DFT results

[r²SCAN+rVV10] Ru/Ir(100), single adatom at a close-packed step (remark: functionals disagree on its spin): adatom energy at the step bottom relative to the terrace = -0.302 eV
[r²SCAN+rVV10] a single Ru adatom at a close-packed step of Cu(100) (remark: the adatom is metastable, as it's lower once it enters or rearranges the surface): adatom energy at the step bottom relative to the terrace = -0.606 eV